DFT results

Q: What does r²SCAN and r²SCAN+rVV10 give for AgP₂ScSe₆ (space group P-31c, trigonal)?
A: The total (electronic + ionic) dielectric constant is 11.9.

Q: What does r²SCAN and r²SCAN+rVV10 give for chalcopyrite As₂GaIn?
A: The total (electronic + ionic) dielectric constant is 14.8.

Task: estimate the r²SCAN result for rubidium tetrafluoroaluminate (RbAlF₄) (space group P4/mbm, tetragonal).
Answer: total (electronic + ionic) dielectric constant 6.3

Task: estimate the r²SCAN result for As₂Be (space group C2/c, monoclinic).
Answer: total (electronic + ionic) dielectric constant 11.8